reaction Ru(Cp)* → Ru(cyclo[CCHCHCHCH])* + H* on Ru(0001) precovered with 3.9 CN per nm², 1.02 nm² cell by rev-vdW-DF2 → C-H separation at the saddle point for the dissociating bond 1.58 Å, modulus of the imaginary harmonic frequency of the transition structure on a rigid slab 880 cm⁻¹, total net Bader charge of the adsorbed species in the TS geometry 0.48 e, ZPE correction to the forward barrier -0.24 eV
surface reaction CH2NH_ads → CH2_ads + NH_ads at the Al/Ni-terminated (110) surface of NiAl by r²SCAN+rVV10//rev-vdW-DF2 (remark: the same calculation in rev-vdW-DF2 missed its lab check) → forward barrier Ea,fwd, referenced to the adsorbed reactant 0.99 eV, TS energy vs. gas-phase reactant -0.39 eV
Se-site Ni in free-standing 2H-MoSe2 single layer by dielectric-dependent range-separated hybrid r²SCAN (remark: a charge is only barely stable) → favoured charge state q for EF in the middle of the gap 0.00 e, largest stable q (signed) 1 e, most negative stable charge state -2 e
the reaction SiN(C(CH3)(NCH(CH3)2))(CH(CH3)2)* → iPr-amd* + Si* on Cu(111), iPr-amd: N,N'-diisopropylacetamidinate by RPBE//rev-vdW-DF2 (remark: not checked against measurements) → ΔE_rxn (species adsorbed separately) 1.08 eV